Simulation summary

* WPtNi$_2$ [I$\bar{4}$m2]: PBEsol compression modulus 292 GPa
* LiSnAs [R-3m]: SevenNet-0 (machine-learned potential) compression modulus 33 GPa